DFT results

At the PBEsol0 level, In6AlGaP2Sb6 [Imm2] (remark: doubtful: it includes the strain energy of another functional's geometry) shows a formation energy referenced to the Amm2 phases of In3GaPSb3 and In3AlPSb3 of 0.085 meV/atom.